Simulation summary

| formula | space group | case | functional | remark | result |
|---|---|---|---|---|---|
| orthorhombic NiGe (100) surface | - | 8.0 Å thick film | DFT-LDA | - | D(E) averaged from about 0.2 eV below to about 0.2 eV above E_F 0.529 states/eV per atom |
| intermetallic FeCo₂ (001) surface | I4/mmm | 10.6 Å thick film | DFT (PBEsol) | - | D(E) averaged from about 0.2 eV below to about 0.2 eV above E_F 1.285 states/eV per atom; spin polarisation of the electronic states near the Fermi level -70.57 %; largest atomic spin magnetic moment 2.508 μB |
| Au | Im-3m | (110) surface, 6.9 Å film | DFT (PBEsol) | - | D(E) averaged from about 0.2 eV below to about 0.2 eV above E_F 0.299 states/eV per atom |
| hafnium titanium nitride (HfTi₂N₃) | I4/mmm | (110) surface, 4.3 Å thick film | r2SCAN meta-GGA | - | D(E) averaged from about 0.2 eV below to about 0.2 eV above E_F 0.505 states/eV per atom |
| titanium palladium silicide (TiPdSi₂) | P2₁/m | - | WC | - | D(E) averaged from about 0.2 eV below to about 0.2 eV above E_F 0.357 states/eV per atom |
| Al | Fm-3m | (001) surface, 10.0 Å film | DFT (PBEsol) | - | D(E) averaged from about 0.2 eV below to about 0.2 eV above E_F 0.476 states/eV per atom |
| intermetallic PtSn₄ (001) surface | Ccce | 6.4 Å thick film | DFT (PBE) | - | D(E) averaged from about 0.2 eV below to about 0.2 eV above E_F 0.492 states/eV per atom |
| L10 PdNi | - | - | r2SCAN meta-GGA | - | D(E) averaged from about 0.2 eV below to about 0.2 eV above E_F 1.241 states/eV per atom; average Fermi velocity 3.246 10⁵ m/s; spin polarisation of the electronic states near the Fermi level -78.45 %; largest atomic spin magnetic moment 0.951 μB |
| TiMoN2 | P-3m1 | (11-20) surface, 9.9 Å film | DFT-LDA | - | D(E) averaged from about 0.2 eV below to about 0.2 eV above E_F 0.474 states/eV per atom |
| iridium palladium nickel germanide (IrPd₂NiGe₂) | P4/nmm | (100) surface, 7.4 Å thick film | r2SCAN meta-GGA | - | D(E) averaged from about 0.2 eV below to about 0.2 eV above E_F 0.480 states/eV per atom |
| intermetallic NiAl | - | (110) surface slab, t ≈ 14 Å, outermost Al atoms replaced with Pt | vdW-DF-C09 | - | D(E) averaged from about 0.2 eV below to about 0.2 eV above E_F 0.552 states/eV per atom |
| Bi | - | (11-20) film, about 12 Å thick, with Sn for the outermost Bi | DFT (PBE) | - | D(E) averaged from about 0.2 eV below to about 0.2 eV above E_F 0.579 states/eV per atom |
| rock-salt SnAs | Fm-3m | (001) surface, 17.1 Å film | RPBE+D3 | doubtful | D(E) averaged from about 0.2 eV below to about 0.2 eV above E_F 0.496 states/eV per atom |
| intermetallic PdAl₂ (311) surface | Fm3̄m | 5.3 Å thick film | DFT-LDA | - | D(E) averaged from about 0.2 eV below to about 0.2 eV above E_F 0.640 states/eV per atom |
| intermetallic Ag₃Pt (111) surface | Pm3̄m | 6.9 Å thick film | r2SCAN meta-GGA | doubtful | D(E) averaged from about 0.2 eV below to about 0.2 eV above E_F 0.182 states/eV per atom |
| C14 Be2V | P63/mmc | (10-10) surface, 11.3 Å film | DFT (PBE) | - | D(E) averaged from about 0.2 eV below to about 0.2 eV above E_F 0.623 states/eV per atom |
| hafnium tantalum carbide (HfTaC₂) | P4/mmm | (110) surface, 4.6 Å thick film | DFT (PBE) | - | D(E) averaged from about 0.2 eV below to about 0.2 eV above E_F 0.280 states/eV per atom |
| WC-type NbN | P-6m2 | (11-20) surface, 8.9 Å film | DFT (PBEsol) | - | D(E) averaged from about 0.2 eV below to about 0.2 eV above E_F 0.562 states/eV per atom |
| titanium tantalum silicide (TiTaSi₄) | P2₁/m | (010) surface, 7.1 Å thick film | RPBE | - | D(E) averaged from about 0.2 eV below to about 0.2 eV above E_F 0.398 states/eV per atom |
| MnP-type NiSi (001) surface | - | 5.5 Å thick film | DFT-LDA | - | D(E) averaged from about 0.2 eV below to about 0.2 eV above E_F 0.624 states/eV per atom |
| intermetallic Mg₃Bi (111) surface | Pm3̄m | 10.5 Å thick film | DFT (PBEsol) | doubtful | D(E) averaged from about 0.2 eV below to about 0.2 eV above E_F 0.509 states/eV per atom |
| tetragonal Pt₂Si | - | - | DFT (PBEsol) | - | D(E) averaged from about 0.2 eV below to about 0.2 eV above E_F 0.252 states/eV per atom; average Fermi velocity 10.58 10⁵ m/s |
| intermetallic PdAu | - | (112̄0) surface slab, ~8 Å thick ({110} of the parent cubic lattice) | DFT (PBEsol) | - | D(E) averaged from about 0.2 eV below to about 0.2 eV above E_F 1.027 states/eV per atom |
| Si₃CGe₂ (100) surface | I4̄m2 | 7.2 Å thick film | DFT-LDA | - | D(E) averaged from about 0.2 eV below to about 0.2 eV above E_F 0.242 states/eV per atom |
| CsCl-type RhIn | - | - | WC | - | D(E) averaged from about 0.2 eV below to about 0.2 eV above E_F 0.554 states/eV per atom; average Fermi velocity 3.830 10⁵ m/s |
| intermetallic NiIn₂ | I4/mcm | - | DFT (PBE) | doubtful | D(E) averaged from about 0.2 eV below to about 0.2 eV above E_F 0.435 states/eV per atom |
| zirconium titanium nitride (ZrTiN₂) | Pmmn | (010) surface, 8.8 Å thick film | DFT (PBEsol) | - | D(E) averaged from about 0.2 eV below to about 0.2 eV above E_F 0.422 states/eV per atom |
| WTe2 | Pmn21 | sheet, 1 layer | rVV10 | - | D(E) averaged from about 0.2 eV below to about 0.2 eV above E_F 0.177 states/eV per atom |
| titanium niobium silicide (TiNbSi₂) | Cmmm | (010) surface, 9.0 Å thick film | DFT (PBEsol) | - | D(E) averaged from about 0.2 eV below to about 0.2 eV above E_F 0.694 states/eV per atom |
| ilmenite CoTiO₃ (0001) surface | - | 4.6 Å thick film | WC | - | D(E) averaged from about 0.2 eV below to about 0.2 eV above E_F 0.394 states/eV per atom; spin polarisation of the electronic states near the Fermi level -100 %; largest atomic spin magnetic moment 2.362 μB |
| ruthenium palladium nickel silicide (RuPdNiSi₆) | I4mm | (100) surface, 3.9 Å thick film | DFT (PBEsol) | - | D(E) averaged from about 0.2 eV below to about 0.2 eV above E_F 0.524 states/eV per atom |
| Ti₂SiGe₃ (100) surface | C2 | 8.7 Å thick film | r2SCAN meta-GGA | - | D(E) averaged from about 0.2 eV below to about 0.2 eV above E_F 0.497 states/eV per atom |